DFT results

Task: estimate the r²SCAN result for monoclinic AuGaSTe (Cc, monoclinic).
Answer: computed E_gap 1.85 eV

Q: What does r²SCAN give for tetragonal PdPt₄Ni₃ (I4/mmm, tetragonal) (remark: doubtful)?
A: The average volume per atom is 13.7 Å3/atom.

Task: estimate the r²SCAN result for trigonal ordered Hf₀.₅Zr₀.₅Fe₂ (P3̄m1, trigonal) (with the lattice vectors of HfTiFe₄) (remark: doubtful: two programs disagree under PBEsol).
Answer: net magnetization 1.18 μB/atom

Q: What does r²SCAN give for Ti4CoHg3 (P4/mmm) (remark: doubtful: two programs disagree under PBEsol)?
A: The lattice constant a is 3.074 angstrom and the c-axis length is 14.71 angstrom.